Simulation summary

Q: What does LAK + Landauer transport give for the Σ11 (441)/(-2-25)[1-10] asymmetric tilt grain boundary in fcc Au (remark: the same calculation in r2SCAN missed its lab check; a lower structure may exist; may depend on the cell's size)?
A: The resistance–area product (RA) is 0.184 fΩ m², the mean electron reflectance with the (441) grain as the incident side is 15.2 %, the mean electron reflectance with the (-2-25) grain as the incident side is 12.8 % and the area-normalised Landauer conductance, G/A is 0.7613 ×10¹⁵ S/m².

Task: estimate the RPBE on rescaled r2SCAN geometries result for an unsupported (111) film with a thickness of 2.27 nm, made of Cu (Fm-3m, no. 225) (11 monolayers, 300 K, transport along [10-1]) (remark: not checked against measurements).
Answer: ballistic conductance per unit width at E − E_F = -0.2 eV 33.0 G₀/nm, ballistic conductance per unit width at E − E_F = -0.1 eV 33.3 G₀/nm, ballistic conductance per unit width at E − E_F = +0.1 eV 34.2 G₀/nm and ballistic conductance per unit width at E − E_F = +0.2 eV 34.1 G₀/nm

Task: estimate the transition-state theory on rev-vdW-DF2//r2SCAN+rVV10 result for the reaction [C6H5N]H* + HfCl4 → [C6H5N]HfCl3* + HCl at a full inhibitor layer of aniline (bound by aniline + OH* → C6H6N* + H2O; 3.6 per nm²) on OH-covered wurtzite CoO(0001) (5.7 bridging OH/nm²) as a model for the native oxide on Co (1.40 nm² supercell, gas pressure 10 Pa) (remark: not checked against measurements; from a constrained structure, not a true saddle; other bonds change too; the products lie above the transition state; this method nearly closes the oxide's gap; with estimated vibrations).
Answer: log10 of the net rate per site in s⁻¹ at 150 °C, ignoring competing reactions -30.9, log10 of the net rate per site in s⁻¹ at 250 °C, ignoring competing reactions -22.1 and log10 of the net rate per site in s⁻¹ at 350 °C, ignoring competing reactions -16.3

Task: estimate the r2SCAN-D4//ωB97X-D3(BJ) result for the gas-phase dissociative ionization e⁻ + HfEtCl2 → HfEtCl + Cl⁺ + 2 e⁻ (remark: not checked against measurements; the spin-orbit correction may lower a closed shell slightly too much).
Answer: thermodynamic energy threshold E_thr at 0 K 18.47 eV

Task: estimate the r2SCAN ΔSCF on r2SCAN+rVV10 geometries result for a surface Mo atom (bonded to O and 10 Mo, and to 2 C of the adsorbate; 1.1 Å below the adsorbate-free surface's top heavy atom; one of 2 alike) beside intact adsorbed 3-hexyne on p(2×1)-O/Mo(110) (0.5 ML, threefold hollow) (at a coverage of 0.89/nm²) (remark: its lab check passed, but had no case like this; a bond of the surface opens).
Answer: molybdenum 3d5/2 electron binding energy below the Fermi level after calibration against a single experimental peak 228.20 eV, Mo 3d5/2 binding energy shift relative to the substrate peak 0.31 eV, Mo 3d5/2 CLS in the initial-state approximation, relative to the substrate peak 0.38 eV and Mo 3d5/2 core-level shift from the substrate line (final-state part only) -0.07 eV

Q: What does HSE06-D3(BJ)//r2SCAN+rVV10 give for the reaction [C6H6N]* + HfCp(NMe2)3 → NMe2* + [C6H6N]Hf(C5H5)(NMe2)2 (HfCp(NMe2)3 = (cyclopentadienyl)tris(dimethylamido)hafnium) at a full inhibitor layer of aniline (bound by aniline + OH* → C6H6N* + H2O; 4.2 per nm²) on a-HfO2 (6.7 OH/nm²) (1.19 nm² of surface per supercell) (remark: not checked against measurements; from a constrained structure, not a true saddle; one patch of a glass that a learned potential made)?
A: The energy of the transition state with respect to the separated reactants is 2.89 eV and the activation energy from the adsorbed state is 3.69 eV.

Q: What does DFT (r2SCAN) give for Hf0.5Zr0.5O2 in the tetragonal P42/nmc phase with 12.5% yttrium and 12.5% tantalum substitution on the cation sublattice (cell and ions relaxed to zero stress, single Hf12Zr12Y4Ta4O64 SQS cell) (remark: the same calculation in r2SCAN+rVV10 missed its lab check)?
A: The energy referenced to the polar Pca21 structure is 4.6 meV per formula unit.

Task: estimate the transition-state theory on optB88-vdW//r2SCAN+rVV10 result for tricarbonyl(1,3-cyclohexadiene)ruthenium adsorbed on a full inhibitor layer of (dimethylamino)trimethylsilane (bound by SiMe3(NMe2) + H* → SiC3H9* + C2H7N; 2.8 per nm²), less one molecule per cell, on amorphous SiO2 with 4.1 OH per nm² (1.45 nm² cell) (remark: not checked against measurements; one patch of a glass that a learned potential made; the slab has a lower form; with estimated vibrations).
Answer: activation energy for molecular desorption from the Arrhenius equation at 250 °C 0.78 eV, lg(k_des/s⁻¹), molecular desorption, T = 150 °C 8.7, lg(k_des/s⁻¹), molecular desorption, T = 250 °C 10.5 and lg(k_des/s⁻¹), molecular desorption, T = 350 °C 11.7

Q: What does DD-r2SCAN give for H at an interstitial site adjacent to H at an interstitial site (H_{i}–H_{i}) in rhombohedral LaAlO3 (R-3c, no. 167) (ground-state structure at each charge state q) (remark: rough, as the host's stress is far from linear; not checked against measurements)?
A: The relaxation volume (charge state +2, electron reservoir at the VBM) is 7.8 Å^3, the relaxation volume at charge +2, Fermi level at the bottom of the conduction band is 5.2 Å^3, the slope of defect formation energy vs. (001) biaxial tensile strain, charge state +2, Fermi level at VBM is -152 meV/%, the minimum ∂E_form/∂ε over orientations, uniaxial tension along [100] with lateral relaxation, charge state +2, Fermi level at E_v is -106 meV/% and the upper limit over orientations of the formation energy vs. tensile strain slope, uniaxial stress along [100], charge +2, Fermi energy at the valence band edge is 86 meV/%.

Q: What does DFT (r2SCAN) give for an O atom (neighbours Ga at 1.86 Å (which has 4 O), Zn at 1.89 Å (5 O), Ga at 1.92 Å (3 O), Zn at 2.41 Å (5 O); 2.72 Å from the defect) at an O vacancy (charge +1; the missing O was bonded to 2 Ga and 1 Zn; nearest metals Ga at 1.6 Å, Zn at 2.6 Å, Ga at 2.7 Å, Ga at 2.9 Å and Ga at 3.1 Å) in amorphous In-Ga-Zn oxide (In:Ga:Zn = 1:2:1) (remark: a learned potential made the glass; this form is never the stable one in HSE06)?
A: The s-orbital spin population in the atom's PAW sphere is 0.008 electrons and the on-site p spin magnetisation within the PAW radius is 0.053 electrons.

Q: What does transition-state theory with Eckart tunneling on ωB97M-V//ωB97X-D3(BJ) give for the gas-phase silylation Ru(acac)2(CO)2 + SiH4 → Ru(SiH3)(acac)(CO)2 + Hacac (Hacac: acetylacetone (enol), acac: acetylacetonate) (remark: not checked against measurements; part of the path wasn't followed, so the barrier may be higher)?
A: The log10(k_∞/cm³ molecule⁻¹ s⁻¹) at 100 °C is -27.3, the log10(k_∞/cm³ molecule⁻¹ s⁻¹) at 200 °C is -24.3, the log10(k_∞/cm³ molecule⁻¹ s⁻¹) at 300 °C is -22.4 and the log10(k_∞/cm³ molecule⁻¹ s⁻¹) at 400 °C is -20.9.

Q: What does transition-state theory on r2SCAN+rVV10 give for the reaction O-H* + Sn(tBu)(NMe2)3 → O-Sn(tBu)(NMe2)2* + HNMe2 (first ligand exchange) on hydroxylated wz-ZnO(0001) with 5.6 bridging OH per nm² (slab model with a 1.08 nm² lateral cell) (remark: this method missed its lab check on barriers; the polar slab has an unscreened field)?
A: The log10 of the surface reaction rate constant in s⁻¹, starting from the adsorbed state, at 100 °C is 11.3, the log10 of the surface reaction rate constant in s⁻¹, starting from the adsorbed state, at 200 °C is 11.7, the log10 of the surface reaction rate constant in s⁻¹, starting from the adsorbed state, at 300 °C is 11.9 and the log10 of the surface reaction rate constant in s⁻¹, starting from the adsorbed state, at 400 °C is 12.0.

Q: What does r2SCAN-D4//ωB97X-D3(BJ) give for the gas-phase dissociation BH3(AsH3) → BH2(AsH3) + H (remark: not checked against measurements)?
A: The 0 K bond dissociation energy is 3.83 eV.

Task: estimate the r2SCAN-D4//ωB97X-D3(BJ) result for the gas-phase dissociative ionization e⁻ + Mo(NtBu)F2 → Mo(NtBu)F⁺ + F + 2 e⁻ (remark: not checked against measurements).
Answer: thermodynamic energy threshold E_thr at 0 K 12.80 eV

Task: estimate the DFT (r2SCAN) result for an In atom (bonded to 5 O; 3.00 Å from the defect) at interstitial H (charge -1; as a hydroxyl; nearest metals Zn at 2.7 Å, In at 2.8 Å, In at 2.8 Å, In at 2.8 Å and Zn at 2.9 Å) in amorphous In-Ga-Zn oxide (In:Ga:Zn = 5:1:3) (remark: such values missed their lab check, which had only other elements; a learned potential made the glass; it may ionize in a larger cell; metals trap two of the electrons, and in HSE06 such forms are almost never as stable as charge +1; includes a lasting rearrangement of the glass).
Answer: ¹¹⁵In NMR quadrupolar coupling parameter C_Q -162 MHz and asymmetry parameter η of the electric field gradient tensor 0.52

Q: What does LAK ΔSCF on r2SCAN geometries give for a Zn atom (neighbours O at 1.89, 1.90 and 1.95 Å; nearest metal Zn at 3.11 Å; 2.48 Å from the defect) at an O vacancy (charge +2; the missing O was bonded to 1 In and 3 Zn; nearest metals In at 1.6 Å, Zn at 2.5 Å, Zn at 2.5 Å, Zn at 2.7 Å and Ga at 3.0 Å) in amorphous In-Ga-Zn-O (In:Ga:Zn = 1:1:4) (remark: not checked against measurements; a learned potential made the glass; without the cell's charged background, about 0.2 eV higher per unit of positive charge)?
A: The Zn 2p BE shift vs. mean Zn BE of the defect-free film is 0.80 eV.

Task: estimate the rev-vdW-DF2 result for the surface reaction Al(C2H5)2(acac)(ads) → Al(C2H5)2(ads) + acac(ads) on Al/Co-terminated CoAl(110) (acac: acetylacetonate) (remark: this method puts whole depositions too far uphill; the program warned about an electronic state).
Answer: ΔE of reaction with adsorbates at infinite separation 0.33 eV

Q: What does ωB97M-V/SMD//B3LYP-D4 give for the second transition state in the aqueous cleavage of the Si-O bond of Si(OSiH3)F2-OSiH3 (a cluster model of SiO2) by HF (4 further explicit waters, etchant at 1 mol/L, associative path; at this point: Si-O forms)?
A: The Wiberg bond index of the Si–O bond to the leaving group is 0.63, the central Si atomic charge (IAO) is 1.97 e, the intrinsic atomic orbital (IAO) charge of the departing oxygen is -1.00 e and the WBI(Si–O, forming) is 0.08.

Q: What does CCSD(T)//PBE0-D3(BJ) give for the gas-phase reaction Si(nPr)Cl3 → Si(nPr)Cl2 + Cl?
A: The bond dissociation enthalpy at 298 K is 463.6 kJ mol⁻¹.

Q: What does HSE06 (partly with r2SCAN force constants) + T-matrix and Boltzmann transport give for a H substitutional (H_{C}) in diamond (C) (1×10²⁰ cm⁻³ defects in the +1 charge state, H displaced from the lattice site on relaxation, without phonon–carrier scattering) (remark: the same calculation in r2SCAN missed its lab check on dopants that give free carriers; from a small supercell, whose images affect the defect strongly)?
A: The mean rate of pure mass-difference scattering of phonons by defects at 4 THz is 0.032 ns⁻¹, the mean rate of pure mass-difference scattering of phonons by defects at 6 THz is 0.16 ns⁻¹, the mean rate of pure mass-difference scattering of phonons by defects at 8 THz is 0.49 ns⁻¹, the mean rate of pure mass-difference scattering of phonons by defects at 12 THz is 2.3 ns⁻¹, the mean rate of pure mass-difference scattering of phonons by defects at 16 THz is 7.8 ns⁻¹ and the mean rate of pure mass-difference scattering of phonons by defects at 24 THz is 37 ns⁻¹.

Q: What does rev-vdW-DF2//r2SCAN+rVV10 give for the etch reaction NiCl2(s) + SMe2(g) → NiCl2(SMe2)(g) of bulk NiCl2 (R-3m) (remark: only r2SCAN+rVV10 has a lab check's verdict)?
A: The overall reaction energy per removed atom is 0.96 eV.

Q: What does B3LYP-D4/C-PCM give for the aqueous cleavage of the Si-O bond of Si-OH at a corner of the cube Si8O12, whose other corners bear H (a cluster model of SiO2) by HF (3 added explicit waters, c(etchant) = 1 mol/L, along the associative path) (remark: this method missed its lab check)?
A: The free energy difference at 25 °C between the two points that fix the ωB97M-V barrier (upper minus lower) is 52.2 kJ mol⁻¹.

Task: estimate the rev-vdW-DF2 result for the reaction SiCl4* → SiCl3* + Cl* on Si-terminated CoSi2(111) (remark: not checked against measurements).
Answer: ΔE of reaction with adsorbates at infinite separation -0.87 eV

Task: estimate the transition-state theory with Eckart tunneling on ωB97M-V//ωB97X-D3(BJ) result for the gas-phase oxygen atom transfer reaction MoO2Br2 + CO → MoOBr2 + CO2 (remark: this method missed its lab check on rates; needs a change of spin, so may be far slower).
Answer: log10 of the high-pressure-limit rate constant (cm³ molecule⁻¹ s⁻¹) for the singlet pathway at 100 °C -32.3, log10 of the high-pressure-limit rate constant (cm³ molecule⁻¹ s⁻¹) for the singlet pathway at 200 °C -28.4, log10 of the high-pressure-limit rate constant (cm³ molecule⁻¹ s⁻¹) for the singlet pathway at 300 °C -25.8 and log10 of the high-pressure-limit rate constant (cm³ molecule⁻¹ s⁻¹) for the singlet pathway at 400 °C -23.9